Ta2AlC (P63/mmc), one N atom captured by the C monovacancy, nitrogen with 6 Ta in its first coordination shell by r²SCAN → d_min(N-Ta) 2.18 Å, off-centre distance of nitrogen from the closest ideal carbon site (vacated) 0.00 Å
tantalum metal (Im-3m), bound vacancy–nitrogen pair, nitrogen with 6 Ta in its first coordination shell by r²SCAN → d_min(N-Ta) 2.06 Å, distance from N to the nearest occupied ideal Ta lattice site 1.58 Å, d(N–nearest vacant Ta site) 4.0 Å